Computed values

| Crystal | Space group | Case | Functional | Result |
|---|---|---|---|---|
| WNiSi | P3m1 | - | r²SCAN | density 12.15 g/cm³; cohesive energy 5.81 eV/atom; states at Fermi level 0.612 per eV per atom |
| BiSeI | Pmmn | - | r²SCAN+rVV10 | lowest optical vibration at Γ 15 cm⁻¹; highest vibration at Γ, with the longitudinal shift 164 cm⁻¹ |
| CaSc$_{2}$S$_{4}$ | C2/m | temperature: 300 | Boltzmann equation in PET-MAD, on a structure that the potential relaxed and DFT didn't | share of the lattice thermal conductivity that is tunnelling between modes at 300 K by the Boltzmann equation in a learned potential 7 %; free path beyond which half of the heat is carried at 300 K by the Boltzmann equation in a learned potential 19.1 nm |
| Na$_{2}$PdSn$_{3}$ | P4/mmm | - | r²SCAN+rVV10 | energy of formation -0.32 eV/atom |